amorphous indium zinc oxide (2:1 In:Zn) with one O replaced by Cl, O site originally coordinated by four In atoms at 2.07, 2.15, 2.23 and 2.52 Å by HISS (remark: a learned potential made the glass; not checked against measurements; one site in one model; the ion has left its site, so it's more like an interstitial near a neutral vacancy; includes a lasting rearrangement of the glass) => (+/-) thermodynamic transition level below the conduction band edge -0.69 eV